Compound & Symmetry & System & Method & Remark & Result \\
\hline
(001) ZrS$_{2}$ surface & P2$_{1}$/c & 12.4 Å thick & GGA-PBE & - & calculated lowest direct bandgap 1.139 eV \\
Sn$_{3}$Si$_{5}$ & P1 & $\mathrm{Al_{Si}}$ center (site 4 of 5), 1 out of 20 & GGA-PBEsol & - & electronic density of states near the Fermi level (within about 0.4 eV) 0.147 states/eV per atom \\
MoWO$_{6}$ & P4cc & $\mathrm{Ta_{W}}$ center, 1 out of 4 & RPBE & doubtful & net spin magnetic moment per cell 0.468 μB; largest local magnetic moment (spin contribution) 0.049 μB \\
In$_{6}$Te$_{3}$Se$_{2}$S & Cm & 2D form, 1 ML & r²SCAN & doubtful & electron affinity χ 4.00 eV \\
Sn$_{3}$S$_{4}$Se$_{2}$ & P$\bar{3}$m1 & $\mathrm{As_{Se}}$ center, 1 out of 8 & rev-vdW-DF2 & doubtful & net spin magnetic moment per cell 0.186 μB; largest local magnetic moment (spin contribution) 0.037 μB \\
MoZrN$_{2}$ & P$\bar{6}$m2 & $\mathrm{C_{N}}$ center, 1 out of 18 & r²SCAN & - & substitution energy E$_{sub}$ 0.84 eV \\
Sc3Ga2N5 & I4/mmm & - & PET-OMAD-S (machine-learned potential) & - & E$_{f}$ -1.27 eV per atom \\
Zn$_{4}$CdMgO$_{6}$ & R3 & $\mathrm{Va_{Zn}}^{×}$ center (site 1 of 2), 24 atoms per supercell, pure elements as reference & MACE-MPA-0 (machine-learned potential) & - & formation enthalpy 4.69 eV \\
Ga2Al2SiO8 & C2/m & - & GGA-PBEsol & - & E$_{f}$ -2.53 eV per atom \\
Be4Te3Se & P-43m & - & GGA-PBEsol & - & direction-averaged hole mass m$_{h}$ (harmonic mean) 0.287 m₀; largest normal-mode wavenumber at the simulation cell's Brillouin-zone center 561.8 cm⁻¹; formation energy referenced to the F$\bar{4}$3m phases of BeTe and BeSe 26.03 meV atom⁻¹ \\
rock-salt PbTe & - & $\mathrm{Te_{i}}^{×}$ center, tellurium-rich, 32 atoms/cell & GGA-PBEsol & - & formation enthalpy 2.52 eV \\
(110) Al$_{2}$PtCo surface & P4/mmm & 4.2 Å thick & DFT-LDA & - & calculated bandgap 0.00 eV \\